r2SCAN+rVV10 run on BiSb [R3m] finished: net spin moment = 0.00 Bohr magnetons per atom
HSE06+D3 run on F9OPS [Pnma] finished: net spin moment = 0.00 Bohr magnetons per atom
r2SCAN+U run on Sr2V3O9 [Cc] finished: net spin moment = 0.00 Bohr magnetons per atom
r2SCAN run on Ga5In2Mg4 [P2/m] finished: net spin moment = 0.00 Bohr magnetons per atom
r2SCAN run on AlAsO3 [R-3] finished: net spin moment = 0.00 Bohr magnetons per atom
r2SCAN run on CrO4Pt [I41md] finished: net spin moment = 0.33 Bohr magnetons per atom
r2SCAN+rVV10 run on tetragonal NbRu finished: net spin moment = 0.00 Bohr magnetons per atom
r2SCAN run on ZnGa2SiAs4 [I-42m] finished: net spin moment = 0.00 Bohr magnetons per atom